HSE06 on r2SCAN+rVV10 geometries predicts that Be-substituted rocksalt ZnO (1 Be_Zn per 16-f.u. cell) (no external stress) (remark: not checked against measurements) has an energy relative to 0.937 wurtzite ZnO + 0.063 wurtzite BeO of 350.6 meV per formula unit.